First-principles data

TiMn2O6 (P-31m), (10-10) surface, 4.1 Å film
functional: HSE06
remark: not the ground state
ionization energy: 6.5 eV

Sc₂S₂Te (010) surface (Immm), 5.1 Å film
functional: HSE06
ionization energy: 6.1 eV